First-principles data

Within DFT-PBEsol, the Co2Pd3Ni(11-20) surface [P3m1] (film thickness 3.9 Å) is found to have an E_surf of 2.21 J/m².
Within PET-MAD-S 1.6 (machine-learned potential), Ca2CdPAs [Cmc21] is found to have a formation energy of -1.11 eV/atom.
LaSc3Al4O12 [Im-3m] was studied in MACE-MPA-0 (machine-learned potential), where its formation energy equals -3.10 eV/atom.
Within DFT-PBEsol, the KO3I(010) surface [P21/m] (film thickness 6.4 Å) is found to have a VBM depth below vacuum of 6.64 eV.
ZrRuCoAl [Imm2] was studied in r2SCAN+rVV10, where its D(E) averaged from about 0.4 eV below to about 0.4 eV above EF equals 0.188 states/eV per atom.
Within BEEF-vdW, HfZr7Fe2Ni2As4 [Cm] is found to have a calculated band gap of 0.00 eV.
In at the Ni position (site 2 of 2) in kagome-staircase Ni3V2O8 (1 out of 6) was studied in optB88-vdW, where its total spin moment per cell equals 9 μ_B and its maximum local spin moment equals 1.446 μ_B.
Sr3Mg3Sn2O [P1] was studied in vdW-DF-cx (remark: doubtful: it includes the strain energy of another functional's geometry), where its formation energy equals -0.92 eV/atom.
Within DFT-PBEsol, a neutral Zn-on-Cu antisite defect (site 3 of 3) in AgCu3Zn4 [P4/mmm] (32-atom host supercell, chemical potentials taken from the elemental phases) is found to have a formation energy of 0.21 eV.
Within DFT-r2SCAN, the CrRh5(10-10) surface [P-62m] (film thickness 12.0 Å) is found to have an E_surf of 2.86 J/m².
Within r2SCAN+rVV10, the LaRhNiGa2(100) surface [P4/nmm] (film thickness 4.3 Å) is found to have an E_surf of 1.44 J/m².
Zr5Ta3Rh [Imm2] was studied in DFT-HSE06, where its cell volume per atom equals 19.9 A^3/atom.
Within DFT-r2SCAN, IrNiO4 [P2/c] (remark: doubtful) is found to have a formation energy of -0.91 eV/atom.
Within DFT-r2SCAN, the (010) surface of Y5S6 [C2/m] (17.3 Å film) is found to have a work function φ of 2.76 eV.
Hf2GaC [P63/mmc] was studied in N12, where its D(E) averaged from about 0.4 eV below to about 0.4 eV above EF equals 0.318 states/eV per atom.
A (110)-cut slab of Co2PtAl3 (roughly 8 angstroms thick, using the ordered phase's crystallographic axes) was studied in DFT-HSE06 (remark: doubtful), where its work function φ equals 4.81 eV.